Simulation summary

[r2SCAN meta-GGA] InGaZnO4 in a low-density amorphous state at 4.75 g/cm³, O atom (bonded to 2 In and 1 Ga; 3.47 Å from the defect) at an O vacancy holding one H (charge -1; as H on metal; the missing O was bonded to 3 In; nearest metals In at 1.6 Å, In at 1.9 Å, In at 2.1 Å, Zn at 3.0 Å and Zn at 3.3 Å) (remark: not checked against measurements; a learned potential made the glass; it may ionize in a larger cell; metals trap two of the electrons, and in HSE06 such forms are almost never as stable as charge +1; without the cell's charged background, about 0.2 eV higher per unit of positive charge; with the core hole its sign may differ): O 1s BE shift (initial state only) vs. mean O BE of the defect-free film = 0.02 eV, initial-state ΔBE(O 1s) vs. the same atom without the defect = -0.04 eV